Calculated properties

Task: estimate the DFT (PBEsol) result for Zn5SSe3Te (#160).
Answer: formation energy from the elements -0.38 eV per atom